First-principles data

Within r²SCAN+rVV10, K4GaBr7 (space group No. 5) is found to have a valence-band separation Ev1 − Ev2 of 0.12 eV.
C7H5N5O3 (space group No. 62) was studied in r²SCAN+rVV10, where its valence-band separation Ev1 − Ev2 equals 0.00 eV.